Q: What does r2SCAN+rVV10 give for ZrPtSe3Te in P3m1?
A: The mean density of states in a window of roughly ±0.2 eV centred on E_F is 0.141 states/eV per atom.

Q: What does LDA give for Pt5Pb in Cmmm (on the lattice of Pt5Ga)?
A: The mean density of states in a window of roughly ±0.2 eV centred on E_F is 0.853 states/eV per atom.

Q: What does r2SCAN give for YZnGa2Al4 in P4/mmm?
A: The mean density of states in a window of roughly ±0.2 eV centred on E_F is 0.443 states/eV per atom.

Q: What does r2SCAN give for Ca2Pd3Cu in R-3m (on the lattice of Ca2Pd3Ag)?
A: The mean density of states in a window of roughly ±0.2 eV centred on E_F is 0.396 states/eV per atom, the direction-averaged ω_p is 4.274 eV, the unscreened plasma energy in the basal plane is 4.043 eV, the ħω_p,c is 4.702 eV, the bulk resistivity × MFP, directional mean is 17.17 10⁻¹⁶ Ω m² and the ab-plane ρ × λ is 18.93 10⁻¹⁶ Ω m².

Q: What does HSE06 give for Ti2SbP in P6_3/mmc?
A: The mean density of states in a window of roughly ±0.2 eV centred on E_F is 0.281 states/eV per atom.

Task: estimate the optB88-vdW result for Pt5Zn3 in R-3m.
Answer: mean density of states in a window of roughly ±0.2 eV centred on E_F 0.458 states/eV per atom

Q: What does r2SCAN give for Nb2MoZn in P4/mmm (-2.25% uniaxial strain along [110])?
A: The mean density of states in a window of roughly ±0.2 eV centred on E_F is 0.433 states/eV per atom, the strain energy per atom is 5.553 meV/atom and the uniaxial stress (+ tensile, − compressive) is -4.880 GPa.

Task: estimate the r2SCAN result for SrCdSi in P63/mmc.
Answer: mean density of states in a window of roughly ±0.2 eV centred on E_F 0.161 states/eV per atom

Q: What does LDA give for TaRhIr2 in P4/mmm?
A: The mean density of states in a window of roughly ±0.2 eV centred on E_F is 0.389 states/eV per atom and the average Fermi velocity is 6.242 10⁵ m/s.

Q: What does HSE06 give for Mn2CoIn in F-43m (-1.5% biaxial strain in the (111) plane) (remark: not the ground state)?
A: The mean density of states in a window of roughly ±0.2 eV centred on E_F is 0.527 states/eV per atom, the electron spin polarization in an energy window around E_F is -58.99 % and the largest on-site spin moment is 4.358 μ_B.

Q: What does mBEEF give for YNiAs in P6_3mc (in the YPdAs lattice)?
A: The mean density of states in a window of roughly ±0.2 eV centred on E_F is 0.317 states/eV per atom.

Task: estimate the r2SCAN result for HfZrCN in Pmn2_1 (in the HfMoCN lattice).
Answer: mean density of states in a window of roughly ±0.2 eV centred on E_F 0.226 states/eV per atom

Task: estimate the PBEsol result for BaAlCuAs2 in I-4m2.
Answer: mean density of states in a window of roughly ±0.2 eV centred on E_F 0.121 states/eV per atom, Hill shear modulus 30.50 GPa, aggregate Young's modulus Y (VRH) 78.82 GPa, stiffness matrix element C11 138.1 GPa, stiffness matrix element C12 24.61 GPa and stiffness matrix element C13 36.09 GPa

Q: What does BLYP give for Nb2RuN in P-6m2?
A: The mean density of states in a window of roughly ±0.2 eV centred on E_F is 1.100 states/eV per atom and the average Fermi velocity is 2.692 10⁵ m/s.

Q: What does HSE12s give for Y3Pt2Ga in P4/mmm?
A: The mean density of states in a window of roughly ±0.2 eV centred on E_F is 0.455 states/eV per atom, the Hill shear modulus is 40.09 GPa, the aggregate Young's modulus Y (VRH) is 105.2 GPa, the stiffness matrix element C11 is 141.1 GPa, the stiffness matrix element C12 is 81.51 GPa and the stiffness matrix element C13 is 60.57 GPa.

Q: What does rev-vdW-DF2 give for ZrGe2S2Se4 in C2 (in the ZrHf2S2Se4 lattice)?
A: The mean density of states in a window of roughly ±0.2 eV centred on E_F is 0.325 states/eV per atom.

Task: estimate the r2SCAN+SOC result for HfZrHg2 in P4mm.
Answer: mean density of states in a window of roughly ±0.2 eV centred on E_F 0.843 states/eV per atom and average Fermi velocity 3.605 10⁵ m/s

Task: estimate the LDA result for CrRh4 in I4/m.
Answer: mean density of states in a window of roughly ±0.2 eV centred on E_F 1.292 states/eV per atom, electron spin polarization in an energy window around E_F 6.27 % and largest on-site spin moment 1.100 μ_B

Q: What does PBEsol give for Y4NS3 in I4/mmm?
A: The mean density of states in a window of roughly ±0.2 eV centred on E_F is 0.352 states/eV per atom, the Hill shear modulus is 67.06 GPa, the aggregate Young's modulus Y (VRH) is 166.9 GPa, the stiffness matrix element C11 is 267.3 GPa, the stiffness matrix element C12 is 28.74 GPa and the stiffness matrix element C13 is 33.03 GPa.

Q: What does optB86b-vdW give for CdSe in Fm-3m (+2% biaxial strain in the (001) plane, other dimensions held)?
A: The mean density of states in a window of roughly ±0.2 eV centred on E_F is 0.343 states/eV per atom, the average Fermi velocity is 3.830 10⁵ m/s, the strain energy per atom is 7.534 meV/atom and the average in-plane normal stress (+ tensile, − compressive) is 2.753 GPa.

Q: What does HISS give for HfPd6In in P4/mmm?
A: The mean density of states in a window of roughly ±0.2 eV centred on E_F is 0.133 states/eV per atom.

Task: estimate the BEEF-vdW result for BaAl2Ge2 in I4/mmm (remark: doubtful: it relaxed to a cell whose proportions differ from the given one's by over 8%).
Answer: mean density of states in a window of roughly ±0.2 eV centred on E_F 0.217 states/eV per atom

Task: estimate the vdW-DF3-opt1 result for Pt3TeS2Se3 in Cm (uniaxial strain ε = -2% along [010]).
Answer: mean density of states in a window of roughly ±0.2 eV centred on E_F 0.134 states/eV per atom

Task: estimate the HSE06 result for Y2Sb in P4/nmm.
Answer: mean density of states in a window of roughly ±0.2 eV centred on E_F 0.634 states/eV per atom, Hill shear modulus 40.34 GPa, aggregate Young's modulus Y (VRH) 100.2 GPa, stiffness matrix element C11 104.9 GPa, stiffness matrix element C12 44.09 GPa and stiffness matrix element C13 33.43 GPa

Task: estimate the HSE06 result for Cu2Ag3 in Immm.
Answer: mean density of states in a window of roughly ±0.2 eV centred on E_F 0.214 states/eV per atom

Task: estimate the HSE06 result for BaPt2Zn2 in I4/mmm (sheared by +1.12% between the [100] and [001] axes).
Answer: mean density of states in a window of roughly ±0.2 eV centred on E_F 0.268 states/eV per atom, strain energy per atom 0.322 meV/atom and tangential stress 0.427 GPa

Q: What does r2SCAN+SOC give for BaZnGa2Al in I-4m2 (-2% uniaxial strain along [001])?
A: The mean density of states in a window of roughly ±0.2 eV centred on E_F is 0.337 states/eV per atom, the strain energy per atom is 1.861 meV/atom and the uniaxial stress (+ tensile, − compressive) is -1.415 GPa.

Q: What does rev-vdW-DF2 give for Nb3Se2Te4 in P3m1?
A: The mean density of states in a window of roughly ±0.2 eV centred on E_F is 1.055 states/eV per atom.

Q: What does LDA give for Ti2Ru3IrAl2 in I-4m2?
A: The mean density of states in a window of roughly ±0.2 eV centred on E_F is 0.519 states/eV per atom.

Q: What does r2SCAN give for NbPd2 in Immm?
A: The mean density of states in a window of roughly ±0.2 eV centred on E_F is 0.589 states/eV per atom, the average Fermi velocity is 5.709 10⁵ m/s, the direction-averaged ω_p is 5.997 eV and the bulk resistivity × MFP, directional mean is 8.491 10⁻¹⁶ Ω m².

Task: estimate the BEEF-vdW result for VPd3Au2 in Cmmm (in the TiPd3Au2 lattice).
Answer: mean density of states in a window of roughly ±0.2 eV centred on E_F 0.955 states/eV per atom, electron spin polarization in an energy window around E_F 59.13 % and largest on-site spin moment 1.875 μ_B

Task: estimate the r2SCAN result for TaIr2Ga in I4/mmm.
Answer: mean density of states in a window of roughly ±0.2 eV centred on E_F 0.194 states/eV per atom, average Fermi velocity 4.564 10⁵ m/s, direction-averaged ω_p 3.245 eV, unscreened plasma energy in the basal plane 2.164 eV, ħω_p,c 4.714 eV and bulk resistivity × MFP, directional mean 35.15 10⁻¹⁶ Ω m²